Simulation summary

## TiMnIr6 (P-6m2)
r2SCAN meta-GGA results
density of states within about 0.2 eV of the Fermi energy: 0.831 states/eV per atom
spin polarization near the Fermi level: 23.60 %
GH: 147.9 GPa
E_VRH: 378.9 GPa
c11: 510.0 GPa
c12: 161.9 GPa

## Pd3Au4 (Immm)
WC results
density of states within about 0.2 eV of the Fermi energy: 0.447 states/eV per atom

## Ni3AuSe (Pm-3m)
r²SCAN+rVV10 results
density of states within about 0.2 eV of the Fermi energy: 0.580 states/eV per atom

## HfTiZr4Si4 (P4/m), +2% biaxial strain in the (001) plane, other dimensions held
DFT (PBEsol) results
density of states within about 0.2 eV of the Fermi energy: 0.901 states/eV per atom
strain-induced change in total energy: 14.71 meV/atom
avg. in-plane stress (+ = tension): 6.364 GPa

## Hf3SSe3Te2 (Cm), +0.8% biaxial strain in the (100) plane
DFT-LDA results
density of states within about 0.2 eV of the Fermi energy: 0.079 states/eV per atom

## Ag4Co (Ibam), +1.5% uniaxial strain along [100], other dimensions held
r2SCAN meta-GGA results
density of states within about 0.2 eV of the Fermi energy: 0.418 states/eV per atom
spin polarization near the Fermi level: -36.15 %
maximum atom-resolved spin moment: 2.005 Bohr magnetons
strain-induced change in total energy: 1.219 meV/atom
uniaxial stress (tension positive): 1.613 GPa

## Y2NbCu6 (P6/mmm)
HSE06 hybrid DFT results
density of states within about 0.2 eV of the Fermi energy: 0.527 states/eV per atom

## NbIr3 (P63/mmc)
HSE06 hybrid DFT results
density of states within about 0.2 eV of the Fermi energy: 0.268 states/eV per atom
GH: 219.5 GPa
E_VRH: 546.5 GPa
c11: 668.1 GPa
c12: 206.3 GPa
c13: 184.0 GPa

## PtTaNbTe6 (Cm)
HSE12s results
density of states within about 0.2 eV of the Fermi energy: 0.205 states/eV per atom

## NbAgSi2 (P4/nmm)
HSE03+SOC results
density of states within about 0.2 eV of the Fermi energy: 0.168 states/eV per atom
GH: 75.35 GPa
E_VRH: 194.7 GPa
c11: 244.4 GPa
c12: 181.9 GPa
c13: 85.76 GPa

## Pt6ZnSb (P4/mmm), +1.2% biaxial strain in the (001) plane
r2SCAN meta-GGA results
density of states within about 0.2 eV of the Fermi energy: 0.533 states/eV per atom
strain-induced change in total energy: 3.383 meV/atom
avg. in-plane stress (+ = tension): 2.752 GPa

## VSnTaS6 (Cm)
vdW-DF-cx results
density of states within about 0.2 eV of the Fermi energy: 0.435 states/eV per atom
spin polarization near the Fermi level: 50.95 %
maximum atom-resolved spin moment: 1.481 Bohr magnetons